Calculated properties

Calculations on V(N)–Li(Al) in AlN (charge +2, spin 1/2, about Cs symmetry, nucleus: Al with 4 N at 1.86 to 1.90 Å, 1.9 Å from the atom with the most spin, mean of 2 alike) with HSE06 hybrid DFT yield a quadrupole coupling eQVzz/h of ²⁷Al of 5.31 MHz, a field-gradient asymmetry η of 0.52, a net spin on the atom (in its Voronoi cell) of -0.004 electrons, a net s spin on the atom (in its PAW sphere) of -0.003 electrons, a net p spin on the atom (in its PAW sphere) of -0.005 electrons and a net d spin on the atom (in its PAW sphere) of 0.003 electrons.